Simulation summary

crystal	symmetry	case	functional	result	experiment
Bi2FeO5	P21	-	r2SCAN+U	bulk modulus 51 GPa	-
BiF6KTl	P3	-	DFT-r2SCAN	bulk modulus 46 GPa	-
CoF7Sn	Imma	-	r2SCAN+U+rVV10	largest atomic moment 3.15 μB; magnetisation 0.00 T; lead of parallel spins over the best other order -49 meV per magnetic atom	-
Sc3MgSi	P4/nmm	-	DFT-r2SCAN	volume 21.5 Å³/atom	-
CoNi2Ge2	C2/m	-	DFT-r2SCAN	volume 12.7 Å³/atom	-
thallium(I) oxide (Tl2O)	P-3m1	-	r2SCAN+rVV10	density 10.32 g/cm³; energy above competing phases -82 meV/atom; cohesive energy 3.20 eV/atom	Tl2O (R-3m): cohesive energy 2.69 eV per atom (heats of formation); Tl2O (rhombohedral, R-3m): density 10.36 g/cm³
Al16Co2Fe2MgNb3	P4/mmm	double counting: fixed, bands: pbesol, kelvin: 600	PBEsol+DMFT at 600 K with a fixed double counting, paramagnetic	paramagnet's gap by DMFT 0.0 eV; mass enhancement by DMFT 1.24; electronic heat capacity coefficient γ by DMFT, per formula unit 27.1 mJ/(mol K²); paramagnet's largest lasting local moment along one axis by DMFT 0.29 μB; largest instantaneous local moment along one axis by DMFT 1.70 μB	-
Cu2NiS4Si	Fmm2	double counting: fixed, bands: r2scan, kelvin: 600	r2SCAN+DMFT at 600 K with a fixed double counting, paramagnetic	paramagnet's gap by DMFT 0.0 eV; paramagnet's largest lasting local moment along one axis by DMFT 0.73 μB; largest instantaneous local moment along one axis by DMFT 1.09 μB	-
Al3CoFe	P3m1	(0001) face	DFT-r2SCAN	surface energy 1.87 J/m2	-
Au4ClP	C2/m	-	r2SCAN+rVV10	volume 22.1 Å³/atom	-
CuGaTe4Zn2	I-42m	-	DFT-HSE06	calculated least direct gap 1.77 eV; calculated band gap with spin-orbit coupling 1.51 eV	-
FeGa2O12Ru3	Cmm2	-	DFT-HSE06	volume 10.0 Å³/atom	-